clean anatase TiO2(101), Cl atom (bonded to Mo) of intact adsorbed MoO2Cl2, adsorption density 0.86 nm⁻² / r²SCAN ΔSCF on r²SCAN+rVV10 geometries (remark: its lab check passed, but had no case like this; partly dissociated, with a bond stretched by over 18%) / BE(Cl 2p3/2) relative to E_vac of the surface prior to adsorption (single-line experimental calibration): 204.39 eV
InGaZnO4 in P2/m, vacancy of Ga next to a vacancy of O, with its cations ordered, on the O site with 2 Ga + 2 Zn neighbours at a mean 2.03 Å, net spin 1 μB at charge +2 and 2 μB at charge +1, in a metastable form at charge +1 / HSE06 (remark: one charge is never the lowest (negative U); one charge would lose its carrier to a band) / (2+/+) thermodynamic transition level above the valence band edge: 3.03 eV / (2+/+) thermodynamic transition level below the conduction band edge: -0.01 eV
gas-phase DEA channel In(O2CH) + e⁻ → In⁻ + O2CH / ωB97M-V//ωB97X-D3(BJ) (remark: not checked against measurements; an atom's spin-orbit lowering may be too small) / thermochemical reaction threshold ΔE(0 K): 4.27 eV
C2/m β-Ga2O3 with 2.5% Si substitution on the Ga sublattice (9.5×10²⁰ dopants/cm³), neutral impurity under periodic boundary conditions, site surrounded by 4 O, cell held at the undoped r2SCAN lattice, without spin-orbit coupling / HSE06 on r²SCAN geometries (remark: not checked against measurements) / electron Fermi energy (E_F − E_c) from the unperturbed host band structure at the same carrier concentration: 1.044 eV / D(E_F) for rigid bands of the pure host at matched electron density: 1.7e+21 per eV per cm³
amorphous In-Ga-Zn-O (In:Ga:Zn = 2:2:1), Ga atom (bonded to 4 O at 1.82 to 1.88 Å) (the higher in coupling of 2 such), non-defective cell, melt-quench realization 8 / LAK on r²SCAN geometries (remark: such values missed their lab check; a learned potential made the glass) / ⁷¹Ga quadrupolar coupling constant C_Q: 18.4 MHz
the gas-phase silylation WF6 + Si2H6 → W(SiH3)F5 + SiH3F / transition-state theory with Eckart tunneling on PBE0-D3(BJ)//ωB97X-D3(BJ) (remark: not checked against measurements) / log10 k at 100 °C (high-pressure limit, k in cm³ molecule⁻¹ s⁻¹): -41.6 / log10 k at 200 °C (high-pressure limit, k in cm³ molecule⁻¹ s⁻¹): -35.8 / log10 k at 300 °C (high-pressure limit, k in cm³ molecule⁻¹ s⁻¹): -32.1 / log10 k at 400 °C (high-pressure limit, k in cm³ molecule⁻¹ s⁻¹): -29.4
[Cu(OH)3(H2O)] species in an aqueous medium, S = 0 state in square-planar geometry / ωB97M-V/SMD//B3LYP-D4 with no outer waters / Cu partial atomic charge (IAO): 1.55 e / average IAO charge per hydroxide ligand: -0.57 e / total IAO partial charge of the H₂O ligand: 0.15 e / IAO partial charge of the most positively charged hydrogen atom: 0.450 e
aqueous conversion of [Zn(C2H7NO)(OH)(H2O)]⁺ (distorted tetrahedral, singlet, ligand bound by 1 alcohol OH and 1 amine N, protonated at coordinated alcohol O) to [Zn(C2H7NO)(OH)(H2O)3]⁺ (trigonal bipyramidal, singlet, ligand bound by 1 amine N, protonated at alcohol O), balanced by liquid water; ligand, in any protonation state: ethanolamine / ωB97M-V/SMD//B3LYP-D4 with no outer waters (remark: not checked against measurements) / ΔG° at 25 °C: 12.9 kJ/mol